{"formula": "CdZnGe", "sg": "Cmcm", "xc": "AM05", "remark": "doubtful: the cell's symmetry or starting geometry may have kept it from a lower structure", "density of states within about 0.2 eV of the Fermi energy [states/eV per atom]": 0.360}
{"formula": "VRhZn", "sg": "P4/nmm", "case": "-3% (001) biaxial strain", "xc": "r2SCAN+D3(BJ)-ATM", "remark": "doubtful: the average over energy may be far from the value at the Fermi level itself, and can even change the other way", "density of states within about 0.2 eV of the Fermi energy [states/eV per atom]": 0.628}
{"formula": "Os₃As₂", "sg": "P3̄m1", "case": "+1.5% shear, axes [0001] and [112̄0]", "xc": "r2SCAN+SOC", "density of states within about 0.2 eV of the Fermi energy [states/eV per atom]": 0.707, "strain energy per atom [meV per atom]": 1.012, "shearing stress [GPa]": 1.338}
{"formula": "HfSi", "sg": "Cmcm", "xc": "DFT-LDA", "density of states within about 0.2 eV of the Fermi energy [states/eV per atom]": 0.248, "mean magnitude of the group velocity on the Fermi surface [10⁵ m/s]": 5.513}
{"formula": "Au₂AgIn₂Sn", "sg": "P4̄m2", "case": "-0.75% (001) biaxial strain", "xc": "GGA-PBEsol", "density of states within about 0.2 eV of the Fermi energy [states/eV per atom]": 0.338, "average in-plane stress (tensile positive) [GPa]": -0.331}
{"formula": "Ti3Rh", "sg": "Fm-3m", "xc": "HSE12s", "remark": "not the ground state; doubtful: the cells may be in different spin or electronic states, so their differences needn't come from the stated change", "density of states within about 0.2 eV of the Fermi energy [states/eV per atom]": 0.253}
{"formula": "HfZrSnTe₆", "sg": "P3m1", "xc": "r2SCAN+rVV10", "density of states within about 0.2 eV of the Fermi energy [states/eV per atom]": 0.213}
{"formula": "NbRu2Zn", "sg": "Fm-3m", "case": "at 10 GPa", "xc": "r2SCAN-L", "density of states within about 0.2 eV of the Fermi energy [states/eV per atom]": 0.839, "mean magnitude of the group velocity on the Fermi surface [10⁵ m/s]": 3.575}
{"formula": "Sc4PAsBi2", "sg": "P2/m", "case": "at 1.5 GPa", "xc": "r²SCAN", "density of states within about 0.2 eV of the Fermi energy [states/eV per atom]": 0.220}
{"formula": "PtGe", "sg": "R3̄m", "xc": "HSE", "density of states within about 0.2 eV of the Fermi energy [states/eV per atom]": 0.281, "mean magnitude of the group velocity on the Fermi surface [10⁵ m/s]": 12.25}
{"formula": "TiZnIn₂", "sg": "P4/mmm", "case": "with the lattice vectors of ScZnIn₂", "xc": "DFT-LDA", "density of states within about 0.2 eV of the Fermi energy [states/eV per atom]": 0.442}
{"formula": "Ga₃N₂P", "sg": "I4̄m2", "xc": "GGA-PBEsol", "density of states within about 0.2 eV of the Fermi energy [states/eV per atom]": 0.064}
{"formula": "CaCu₂Al", "sg": "P6₃/mmc", "case": "with the lattice vectors of BaCu₂Al", "xc": "GGA-PBEsol", "density of states within about 0.2 eV of the Fermi energy [states/eV per atom]": 0.472}
{"formula": "A15 Nb₃Sb", "case": "at a pressure of 4 GPa", "xc": "OFR2", "remark": "doubtful", "density of states within about 0.2 eV of the Fermi energy [states/eV per atom]": 0.553}
{"formula": "Zr₂TiN", "sg": "Immm", "xc": "HISS", "density of states within about 0.2 eV of the Fermi energy [states/eV per atom]": 0.316, "mean magnitude of the group velocity on the Fermi surface [10⁵ m/s]": 5.082}
{"formula": "InGa₂AuAs₄", "sg": "Pmm2", "xc": "r²SCAN", "density of states within about 0.2 eV of the Fermi energy [states/eV per atom]": 0.294}
{"formula": "Mn₆N", "sg": "P3̄1m", "case": "+1.6% (0001) biaxial strain", "xc": "GGA-PBEsol", "density of states within about 0.2 eV of the Fermi energy [states/eV per atom]": 1.077, "strain energy per atom [meV per atom]": 8.194, "average in-plane stress (tensile positive) [GPa]": 8.123}
{"formula": "CsCl-type RuAl", "case": "under uniaxial strain of -1.2% in the [001] direction", "xc": "TASK", "density of states within about 0.2 eV of the Fermi energy [states/eV per atom]": 0.711, "mean magnitude of the group velocity on the Fermi surface [10⁵ m/s]": 6.210, "unscreened plasma energy averaged over polarisation directions [eV]": 8.377, "free-carrier plasma energy in the ab plane [eV]": 8.360, "ω_p ∥ c [eV]": 8.411, "product of resistivity and electron mean free path, averaged over directions [10⁻¹⁶ Ω m²]": 5.473}
{"formula": "Ag3Pt5", "sg": "Amm2", "case": "on the lattice of Ag3Au5", "xc": "r²SCAN", "density of states within about 0.2 eV of the Fermi energy [states/eV per atom]": 0.696}
{"formula": "RhAg₂", "sg": "I4/mmm", "xc": "HSEsol", "density of states within about 0.2 eV of the Fermi energy [states/eV per atom]": 0.392, "spin polarization near the Fermi level [%]": -35.09, "highest spin moment of any atom [μB]": 1.183}
{"formula": "HfTaSi₂C₄", "sg": "P3m1", "xc": "TPSS", "density of states within about 0.2 eV of the Fermi energy [states/eV per atom]": 0.255}
{"formula": "HfTa₂N", "sg": "P4/nmm", "xc": "HSE", "density of states within about 0.2 eV of the Fermi energy [states/eV per atom]": 0.414}
{"formula": "MoAlB₄", "sg": "P6/mmm", "xc": "r²SCAN", "density of states within about 0.2 eV of the Fermi energy [states/eV per atom]": 0.372, "G_VRH [GPa]": 147.9, "Young's modulus (Voigt–Reuss–Hill average) [GPa]": 369.3, "second-order elastic constant C11 [GPa]": 603.5, "second-order elastic constant C12 [GPa]": 161.1, "second-order elastic constant C13 [GPa]": 64.30}
{"formula": "VCo2", "sg": "Immm", "xc": "GGA-PBEsol", "density of states within about 0.2 eV of the Fermi energy [states/eV per atom]": 1.405, "mean magnitude of the group velocity on the Fermi surface [10⁵ m/s]": 2.420, "spin polarization near the Fermi level [%]": -36.42, "G_VRH [GPa]": 94.78, "Young's modulus (Voigt–Reuss–Hill average) [GPa]": 251.3, "highest spin moment of any atom [μB]": 0.808}
{"formula": "Ca₂Sn₂GeP", "sg": "P4mm", "xc": "r²SCAN", "density of states within about 0.2 eV of the Fermi energy [states/eV per atom]": 0.360, "unscreened plasma energy averaged over polarisation directions [eV]": 3.561, "free-carrier plasma energy in the ab plane [eV]": 4.048, "ω_p ∥ c [eV]": 2.293, "product of resistivity and electron mean free path, averaged over directions [10⁻¹⁶ Ω m²]": 25.35, "ρ_0λ within the basal plane [10⁻¹⁶ Ω m²]": 19.83}
{"formula": "Ca₂CuO₃", "sg": "Immm", "case": "under uniaxial strain of -3% in the [100] direction", "xc": "GGA-PBEsol", "density of states within about 0.2 eV of the Fermi energy [states/eV per atom]": 0.117, "strain energy per atom [meV per atom]": 6.282, "uniaxial stress (tension positive) [GPa]": -5.618}
{"formula": "ZrAu₄Ag", "sg": "C2/m", "xc": "LDA (VWN)", "remark": "doubtful: the cells may differ in a second way, such as a distortion that only some of them made, so their differences needn't come from the stated change", "density of states within about 0.2 eV of the Fermi energy [states/eV per atom]": 0.473}
{"formula": "Hf₂ZrSe₄Te₂", "sg": "P3m1", "case": "at a pressure of 1 GPa", "xc": "rev-vdW-DF2", "density of states within about 0.2 eV of the Fermi energy [states/eV per atom]": 0.240}
{"formula": "WNi₂", "sg": "P6/mmm", "xc": "r2SCAN+rVV10", "density of states within about 0.2 eV of the Fermi energy [states/eV per atom]": 0.705, "mean magnitude of the group velocity on the Fermi surface [10⁵ m/s]": 4.670}
{"formula": "YLiAu₄", "sg": "R3m", "case": "with the lattice vectors of YPdAu₄", "xc": "GGA-PBEsol", "density of states within about 0.2 eV of the Fermi energy [states/eV per atom]": 0.402, "unscreened plasma energy averaged over polarisation directions [eV]": 2.812, "free-carrier plasma energy in the ab plane [eV]": 3.091, "ω_p ∥ c [eV]": 2.150, "product of resistivity and electron mean free path, averaged over directions [10⁻¹⁶ Ω m²]": 26.90, "ρ_0λ within the basal plane [10⁻¹⁶ Ω m²]": 21.86}
{"formula": "Sr2CuO3", "sg": "Immm", "case": "+2% biaxial strain in the (010) plane", "xc": "rMS-RPBEl", "density of states within about 0.2 eV of the Fermi energy [states/eV per atom]": 0.125, "strain energy per atom [meV per atom]": 5.984, "average in-plane stress (tensile positive) [GPa]": 3.358}
{"formula": "CdCuAg₄", "sg": "C2/m", "xc": "r²SCAN", "density of states within about 0.2 eV of the Fermi energy [states/eV per atom]": 0.261}